Computed values

Formula  Case  Functional  Remark  Cu 2p3/2 XPS peak position on a Fermi-referenced binding-energy scale calibrated with one measured line [eV]  Copper 2p3/2 core-electron binding energy shift (ΔCEBE) from the same level in the substrate [eV]
bare (111)-oriented copper surface  surface Cu atom (bonded to 9 Cu, and to Cl of the adsorbate; 0.1 Å above the adsorbate-free surface's top heavy atom; one of 2 alike) beside intact adsorbed SbCl3, θ = 1.14 nm⁻²  RPBE ΔSCF on r2SCAN+rVV10 geometries  its lab check passed, but had no case like this; at best metastable, as a reacted form is lower  932.64  -0.17